Calculations on orthorhombic RuIr₁₁ (space group Cmmm, No. 65) with r2SCAN meta-GGA yield a bulk modulus of 377 GPa.
Calculations on the cubic InTi₂Se₄(111) surface (space group Fd3̄m, No. 227) with r2SCAN meta-GGA yield a surface energy of 0.44 J/m2.
With r2SCAN meta-GGA, we obtain for Ti2VAl (space group Cmcm) a net magnetic moment of 0.47 μB/atom.
Calculations on orthorhombic Cr₃GeC (space group Cmcm, No. 63) with DFT (PBEsol) yield a shear modulus of 117 GPa and a Young's modulus of 298 GPa.
With DFT (PBEsol), we obtain for CoPdGe (space group Cmcm) a formation energy of -0.26 eV/atom.
With HSE06 hybrid DFT, we obtain for monoclinic Th₅AsP₃ (space group Cm, No. 8) a density of 8.94 g/cm³ and an energy above competing phases of 79 meV/atom.
With r2SCAN meta-GGA, we obtain for rhombohedral AuRhS₂ (space group R3̄m, No. 166) a density of 7.96 g/cm³, an energy above competing phases of -71 meV/atom and a cohesive energy of 4.20 eV/atom.
Calculations on Hf2Ti5 (space group R-3m) with r2SCAN meta-GGA yield a density of 7.43 g/cm³, a cohesive energy of 5.12 eV/atom and a states at Fermi level of 0.676 per eV per atom.
With r2SCAN+rVV10, we obtain for Zn3NiTe5 (space group P1) a largest atomic moment of 0.07 μB, a magnetisation of 0.00 T and a size of the spin polarisation at Fermi level of 0.00 %.
Calculations on the cubic Mn₂WGa(331) surface (space group Fm3̄m, No. 225) with r2SCAN meta-GGA yield a work function of 4.52 eV.
Calculations on the tetragonal TaWOs₄Al₂(112) surface (space group P4/mmm, No. 123) with r2SCAN meta-GGA yield a surface energy of 2.66 J/m2.
Calculations on Na2ZnSn (space group Cmcm) with r2SCAN meta-GGA yield a shear modulus of 16 GPa and a Young's modulus of 38 GPa.